Compound, Case, Theory, Remark, Result
"HfO2(-111) (monoclinic, hydroxylated, 2.3 terminal OH nm⁻² + 2.3 bridging OH nm⁻²)", "C atom (in COS; bonded to O and S, and to O of the surface) of reacted COS (turned into CHO2S (with OH from the slab, on Hf)), adsorbate coverage of 0.76 per nm²", PBEsol ΔSCF on r2SCAN+rVV10 geometries, "its lab check passed, but had no case like this; other products may be lower; less sure, as electrons probably drifted into a level that the hole pulls down", binding energy E_b of the carbon 1s level with respect to the vacuum level of the surface without adsorbates (calibrated to one measured line) 293.98 eV
TiN(100) (clean surface), "C atom (in C2H5; bonded to 2 H and C, and to Ti of the surface; one of 2 alike) of the adsorbed product of the step ZnEt* → Zn* + Et* (earlier: ZnEt2 dissociates at its bond to Et), adsorbate coverage of 0.86 per nm²", PBEsol ΔSCF on r2SCAN+rVV10 geometries, "its lab check passed, but had no case like this; the product may have lower forms", "C 1s binding energy (referenced to the Fermi level, calibrated to one measured line) 283.31 eV"